At the r2SCAN+rVV10 level, the band of the symmetric Mo-O stretch of O bonded to Mo (one mode per cell) at the reacting site after the step Si-H* + MoO2Cl2 → Si-MoO2Cl* + HCl on Si(111) with each topmost Si atom capped by a single H (cell area 1.2 nm²) (remark: the product may have lower forms) shows a harmonic wavenumber of 1010 cm-1 and a harmonic wavenumber with D in place of H of 1010 cm-1.